Calculated properties

Calculations on formation of cyclo[CH(O)CH2CHCHCHCH]* and H* from cyclo[CH(O)CH2CH2CHCHCH]* on the Mo(110) facet with rev-vdW-DF2 (remark: this method missed its lab check) yield an Ea from the adsorbed reactant of 0.22 eV.